ClF3 on an a-HfO2 surface with an OH density of 6.7 nm⁻² (adsorbed without dissociation, 0.84/nm²) was studied in r2SCAN+rVV10 (remark: one small patch, and a learned potential made the glass; at best metastable, as a reacted form is lower in r2SCAN+rVV10), where its shortest bond from adsorbate F to surface Hf equals 2.37 Å, its shortest bond from adsorbate Cl to surface O equals 1.95 Å, its closest H···F hydrogen-bonding contact, surface O-H as donor equals 1.83 Å and its largest change in chlorine-fluorine bond length on adsorption equals 0.136 Å.